DFT results

crystal, case, method, remark, result
IrI3 adsorbed on Ir(111), -, RPBE//rev-vdW-DF2, the same calculation in rev-vdW-DF2 missed its lab check on binding energies, harmonic Gibbs free energy of adsorption at 10 Pa and 200 °C -2.48 eV; harmonic Gibbs free energy of adsorption at 10 Pa and 300 °C -2.17 eV; harmonic Gibbs free energy of adsorption at 10 Pa and 400 °C -1.87 eV
gas-phase reaction [GaMe2(SH)]2 → 2 GaMe2(SH), -, a collision-limit estimate on r2SCAN-D4//PBE0-D3(BJ), not checked against measurements, upper-limit estimate of log10(k_∞ / s⁻¹) at T = 200 °C 6.8; upper-limit estimate of log10(k_∞ / s⁻¹) at T = 300 °C 9.1; upper-limit estimate of log10(k_∞ / s⁻¹) at T = 400 °C 10.7
N_O defect in a-In-Ga-Zn-O with a cation ratio of In:Ga:Zn = 4:2:3, "O site, bond lengths before defect formation: 1.85 Å to Ga, 1.87 Å to Zn, 2.14 Å to In, ε_F at CBM, vs. ½N2 and ½O2", DFT-HSE06, "a learned potential made the glass; not checked against measurements, and a related check on crystals missed; a single hole may be bound too weakly; one site in one model", energy required to form the defect in charge state 0 4.64 eV
amorphous Si3N4 with 4.3 NH2 and 4.3 NH per nm², "reaction [C4H6O2]H* + RuO4 → [C4H6O2]ORuO2(OH)* at a full inhibitor layer of butanoic acid (bound by nPrCOOH + NH2* → C4H7O2* + NH3; 4.3 per nm²), 1.16 nm² cell, gas at 10 Pa", transition-state theory on r2SCAN+rVV10, not checked against measurements; its edge-sharing tetrahedra may be unusually reactive; one patch of a glass that a learned potential made; the slab has a lower form; with estimated vibrations, "E_a(from adsorbed state, 250 °C) in the Arrhenius rate law 1.08 eV; log10 of the prefactor of the reaction from the adsorbed state in s⁻¹ at 250 °C 12.4; log10[k(250 °C)/s⁻¹] for the adsorbed precursor state reacting 2.1; log10 of the reverse rate constant in s⁻¹ at 250 °C -5.0; log10 of the reactive sticking coefficient at 250 °C -8.7"
monoclinic (P21/c) Hf0.5Zr0.5O2 where Al and Y occupy 3.12% and 3.12% of the cation sites and compensating vacancies occupy 1.56% of the O sites, "fully relaxed, single Hf15Zr15AlYO63 SQS", DFT-PBEsol, not checked against measurements, "shortest pseudocubic lattice parameter 5.123 Å; intermediate pseudocubic lattice parameter 5.186 Å; max(a_pc, b_pc, c_pc) 5.274 Å"
wurtzite Al0.75Sc0.25N with Zn on 8.33% of the cation sites and O on 8.33% of the anion sites, "stress-free, one quasi-random Al32Sc12Zn4N44O4 cell, single domain", DFT-HSE06, the same calculation in r2SCAN+rVV10 missed its lab check, "33 component of the piezoelectric strain tensor d 17.0 pm/V; 31 component of the piezoelectric strain tensor d -6.2 pm/V; 15 component of the piezoelectric strain tensor d -2.7 pm/V; effective d33,f of a film clamped by its substrate, along c 10.21 pm/V"
"dissociative electron ionisation of an isolated C2F5 molecule into CF3CF⁺, atomic fluorine and 2 outgoing electrons", parent molecule: pentafluoroethyl radical, ωB97M-V//ωB97X-D3(BJ), not checked against measurements, reaction threshold energy from thermochemistry at 0 K 15.09 eV
HF attack on a TiF3-OTi(OH)3 cluster representing TiO2 with Ti–O bond rupture in aqueous medium, "3 additional explicit water molecules, 1 M etchant, pathway in which the metal first binds the incoming group", LC-ωPBE-D3(BJ)/SMD//B3LYP-D4, "this method missed its lab check; the change with temperature is unreliable; rough, as its top isn't a saddle; the metal has fewer neighbors than in many solids, so may react far more easily than its film; the metal may hold too few waters; ωB97M-V's barriers on metals are below measured ones; forms with a further bridge, which can be much lower, were left out", log10 of the reaction rate per bond in 1/s from the Eyring equation at 80 °C with 1 M etchant 6.8
gas-phase Mo(CO)2(NH3) fragmentation yielding Mo(CO)2 and NH3, -, B2GP-PLYP-D3(BJ)//ωB97X-D3(BJ), not checked against measurements; a ground state's spin is unsure, bond cleavage energy at 0 K 1.45 eV
"4H-SiC(0001), with one H on each top Si atom", "band of the Si-H stretch of SiH bonded to three C (5 modes per cell) at the reacting site before the step Si-H* + HfCl4 → Si-HfCl3* + HCl, 1.0 nm² cell", r2SCAN+rVV10, -, ν̃_harm of the band's lowest-wavenumber component 2174 1/cm; highest harmonic normal-mode frequency within the band 2189 1/cm
CF2 on GaN(0001) with 75% of top Ga sites capped by NH2 and 25% by NH3, "undissociated, 0.95 molecules/nm²", r2SCAN+rVV10, "the slab has an unscreened polarization field; at best metastable, as a reacted form is lower in r2SCAN+rVV10", d_min(C_ads-N_surf) 1.52 Å; smallest H-acceptor separation among surface-donated N-H···F hydrogen bonds 1.84 Å; largest C-F bond length change upon adsorption 0.136 Å
gas-phase dissociation InH(NMe2)2⁺ → In(NMe2)2 + H⁺, -, ωB97M-V//ωB97X-D3(BJ), not checked against measurements, dissociation energy at 0 K 9.33 eV
InGaZnO4 in a low-density amorphous state at 4.75 g/cm³, "O atom (bonded to 1 In and 2 Zn; 3.98 Å from the defect) at interstitial H (charge +1; as a hydroxyl; nearest metals Zn at 2.6 Å, Zn at 2.6 Å and In at 3.1 Å)", DFT-r2SCAN, "not checked against measurements; a learned potential made the glass; without the cell's charged background, about 0.2 eV higher per unit of positive charge; with the core hole its sign may differ", initial-state chemical shift of the O 1s binding energy from its mean in the defect-free film -0.28 eV; initial-state O 1s core-level shift (CLS) from the same atom's binding energy in the pristine structure 0.12 eV
gas-phase dissociative electron attachment e⁻ + Se(OH)(OMe) → Se(OMe)⁻ + OH, -, r2SCAN-D4//ωB97X-D3(BJ), not checked against measurements, reaction threshold energy from thermochemistry at 0 K 1.02 eV
the gas-phase dissociative electron attachment e⁻ + La(OMe)2 → La(OMe)⁻ + OCH3, -, ωB97M-V//ωB97X-D3(BJ), not checked against measurements, reaction threshold energy from thermochemistry at 0 K 4.21 eV
OH-terminated amorphous Ta2O5 (4.7 OH nm⁻²), "MoCl5 adsorbed on a full inhibitor layer of acetylacetone (enol) (bound by Hacac + OH* → C5H7O2* + H2O; 3.1 per nm²), supercell area of 1.27 nm²", r2SCAN+rVV10, one patch of a glass that a learned potential made; the slab has a lower form, shortest distance from the molecule's Mo to the surface's O 2.19 Å; height of the precursor Mo atom above the topmost heavy atom of the undisturbed layer -1.4 Å; total Bader charge of the adsorbed molecule -0.19 e
"Zn/Nb co-doped zinc-blende GaN (33.3% Zn and 16.7% Nb, as fractions of cation sites)", "fully relaxed, single Ga24Zn16Nb8N48 SQS", DFT-r2SCAN, the same calculation in HSE06 missed its lab check, calculated E_gap (counting any defect levels) 0.8 eV
3-layer stack of H-MoTe2 in AbA CaC AcA stacking, "site order: bottom to top, uppercase = anion", r2SCAN+rVV10, not checked against measurements, "ΔV (electrostatic potential averaged over atomic sites, layer 2 − layer 1, counted from the bottom) 56.1 mV; 2D electron density gained by layer 2 from layer 1 beneath it -1.66 ×10¹² cm⁻²; ΔV (electrostatic potential averaged over atomic sites, layer 3 − layer 2, counted from the bottom) -5.2 mV; 2D electron density gained by layer 3 from layer 2 beneath it 0.10 ×10¹² cm⁻²"
adsorbate-free Co(0001) surface, "ordered monolayer of the alkyne C6H10 (R-C≡CH → RCC* + ½ H2, R = butyl)", optB88-vdW on rev-vdW-DF2 geometries, "not checked against measurements; a small difference, which magnifies errors", energy change per molecule added on taking the packing density from 3.81 to 4.76 per nm² (negative if energy is released) -2.4 eV; energy change per molecule added on taking the packing density from 4.76 to 5.44 per nm² (negative if energy is released) -1.2 eV
the gas-phase ion-pair formation e⁻ + SiF3(NH2) → SiF2(NH2)⁺ + F⁻ + e⁻, -, r2SCAN-D4//ωB97X-D3(BJ), not checked against measurements, reaction threshold energy from thermochemistry at 0 K 11.23 eV
"tetragonal ZrO2:Ge (P42/nmc, Ge at 6.25% of cations)", "fully relaxed, single Zr30Ge2O64 SQS", DFT (LDA), the same calculation in r2SCAN+rVV10 missed its lab check, "mean static dielectric constant at fixed strain 33.5; ε_min^S (static, smallest principal value) 23.4; middle eigenvalue of the static dielectric tensor at fixed strain 35.5; maximum principal value of the clamped static dielectric tensor (constant strain) 41.7"
COH* → OH* + C* on Rh(111), -, RPBE//rev-vdW-DF2, not checked against measurements, reaction energy with each species adsorbed separately 0.81 eV
amorphous In-Ga-O with In:Ga = 1:2, "Ga atom (bonded to 4 O; to 5 O without the defect; 2.73 Å from the defect) at interstitial H (charge +1; as a hydroxyl; nearest metals Ga at 2.5 Å, Ga at 2.5 Å, Ga at 2.7 Å, Ga at 3.3 Å and Ga at 3.5 Å)", DFT-r2SCAN, "not checked against measurements; a learned potential made the glass; without the cell's charged background, about 0.2 eV higher per unit of positive charge; with the core hole its sign may differ", initial-state chemical shift of the Ga 1s binding energy from its mean in the defect-free film 0.36 eV; initial-state Ga 1s core-level shift (CLS) from the same atom's binding energy in the pristine structure 0.35 eV
bare Ru(0001), "reaction Ru(tmm)(CO)3 → Ru(tmm)(CO)2* + CO* (Ru(tmm)(CO)3 = tricarbonyl(trimethylenemethane)ruthenium) at a full inhibitor layer of pentanenitrile (bound by BuCN → C5H8N* + ½ H2; 2.5 per nm²), less one molecule per cell,, 1.57 nm² cell", rev-vdW-DF2//r2SCAN+rVV10, "not checked against measurements; the inhibitors move aside, over an unknown barrier", energy of the adsorbed products relative to the separated reactants -2.77 eV
LiNbO3-type lithium tantalate, Cl atom occupying an O lattice site (ClO), DD-RSH-CAM, -, nearest-neighbor Cl-Li distance (charge state +1) 2.19 Å; displacement of Cl from the lattice site in charge state +1 0.39 Å; nearest-neighbor Cl-Li distance (charge state 0) 2.19 Å; displacement of Cl from the lattice site in charge state 0 0.41 Å
gas-phase reaction Te(CF3)Cl → TeCl + CF3, -, a collision-limit estimate on CCSD(T)//PBE0-D3(BJ), not checked against measurements; spin-orbit coupling is treated only roughly, upper-limit estimate of log10(k_∞ / s⁻¹) at T = 200 °C -4.2; upper-limit estimate of log10(k_∞ / s⁻¹) at T = 300 °C -0.4; upper-limit estimate of log10(k_∞ / s⁻¹) at T = 400 °C 2.3
P2O5-SiO2 glass with an atomic ratio Si:P of 8:1 (model composition Si32P4O74), "reaction P-O + HCl → P-Cl + H-O of one molecule with one P-O bond, for the bond with the lowest-energy transition state found", rev-vdW-DF2 on r2SCAN+rVV10 geometries, "barely checked against measurements; the glass is a bond-switching model; probably about 0.2 eV too low, to judge by coupled cluster on molecules; a higher saddle may lie on the way", reaction barrier measured from the molecule's most stable state beside the bond 1.38 eV
gas-phase reaction SeCl(NHMe) → SeCl + NHMe, -, a collision-limit estimate on CCSD(T)//PBE0-D3(BJ), not checked against measurements, upper-limit estimate of log10(k_∞ / s⁻¹) at T = 200 °C -9.1; upper-limit estimate of log10(k_∞ / s⁻¹) at T = 300 °C -4.4; upper-limit estimate of log10(k_∞ / s⁻¹) at T = 400 °C -1.0
SiCH3 adsorbed on the Cu (111) facet, -, rev-vdW-DF2, -, "d_min(Si–Cu), adsorbate Si to surface Cu 2.26 Å; d(C–H) in the adsorbate 1.10 Å; d(C–Si) in the adsorbate 1.88 Å"
Si32C16O48H32 supercell representing OSG (SiCOH) with one CH2 bridge per three oxygen bridges, "reaction Si-O + NH3 → Si-NH2 + H-O of one molecule with one Si-O bond, single typical site: bond length 1.64 Å, Si under attack with 2 O and 2 C neighbors, departing O with 2 Si neighbors and a bond angle of 131°", r2SCAN+rVV10, "barely checked against measurements; the glass is a bond-switching model; probably about 0.2 eV too low, to judge by coupled cluster on molecules", transition state energy E_TS (referenced to the free gas and pristine glass) 2.02 eV; reaction barrier measured from the molecule's most stable state beside the bond 2.29 eV
amorphous In-Ga-Zn-O (In:Ga:Zn = 3:1:2), "In atom (bonded to 5 O; 2.89 Å from the defect) at interstitial H (charge -1; as a hydroxyl; nearest metals Ga at 2.4 Å, In at 2.6 Å, Zn at 2.7 Å, In at 2.7 Å and In at 2.9 Å)", DFT-r2SCAN, "such values missed their lab check, which had only other elements; a learned potential made the glass; metals trap two of the electrons, and in HSE06 such forms are almost never as stable as charge +1; includes a lasting rearrangement of the glass", indium-115 quadrupolar coupling C_Q -206 MHz; EFG tensor asymmetry 0.83
O vacancy holding two H in amorphous In-Ga-Zn oxide (In:Ga:Zn = 1:1:4), mean value over the sites, DD-PBE0, a learned potential made the glass; not checked against measurements, "(2+/0) transition level below the conduction band -0.03 eV; trap depth below E_C of the (+2/0) level, after any downhill migration hop in each charge state 0.05 eV"